Formula & Symmetry & Case & Theory & m$_e$* [m_e] \\
\hline
C$_{14}$H$_{12}$N$_2$Se$_4$ & P$\bar{1}$ & 2 GPa & DFT-LDA & 0.73 \\